{"compound": "hydroxylated α-quartz SiO2(0001) with 9.7 geminal silanols per nm²", "system": "etch step (*O)2Si(OH)2 + SF4(g) → (*O)2SiF(OH) + SF3(OH)(g) (SF4 replacing OH), simulation cell with a 1.44 nm² cross-section parallel to the surface", "method": "HSE06-D3(BJ)//r²SCAN+rVV10", "remark": "r2SCAN+rVV10 missed its lab check on barriers", "activation energy Ea, referenced to the adsorbed state [eV]": 0.96, "apparent activation barrier relative to the separated reactants [eV]": 0.71, "activation energy of the reverse reaction, measured from the adsorbed products [eV]": 0.91, "largest cumulative energy rise from any state to a later one on the reaction and desorption pathway [eV]": 0.99}